| Crystal | Space group | System | Functional | Remark | Result |
|---|---|---|---|---|---|
| CaNiSi2(11-20) slab | P63/mmc | 7.7 Å film | rMS-RPBEl | - | density of states N(E) averaged over approximately EF ± 0.2 eV 0.399 states/eV per atom |
| Pt2GeSn(100) slab | Pmmn | 11.9 Å film | GGA-PBEsol | doubtful | density of states N(E) averaged over approximately EF ± 0.2 eV 0.360 states/eV per atom |
| MoNi2(001) slab | Cmcm | 6.2 Å film | r²SCAN | - | density of states N(E) averaged over approximately EF ± 0.2 eV 0.792 states/eV per atom |
| Zr2Ta3Ge4(010) slab | P21/c | 13.9 Å film | r²SCAN | - | density of states N(E) averaged over approximately EF ± 0.2 eV 0.425 states/eV per atom |
| Co3Pd(100) slab | I4/mmm | 3.6 Å film | HSE | doubtful: the run may have ended in a false, metastable or unconverged electronic or spin state | density of states N(E) averaged over approximately EF ± 0.2 eV 0.266 states/eV per atom; electron spin polarization in an energy window around EF -15.52 %; largest local magnetic moment (spin contribution) 2.345 Bohr magnetons |
| LaScPt2Zn(100) slab | I-4m2 | 8.1 Å film | r²SCAN | - | density of states N(E) averaged over approximately EF ± 0.2 eV 0.728 states/eV per atom |
| Ag2Te2Se(100) slab | C2/m | 13.8 Å film | DFT-LDA | - | density of states N(E) averaged over approximately EF ± 0.2 eV 0.455 states/eV per atom |
| BaAu2BiSb | P4/nmm | (100) surface, 7.4 Å film | r2SCAN+rVV10 | - | density of states N(E) averaged over approximately EF ± 0.2 eV 0.389 states/eV per atom |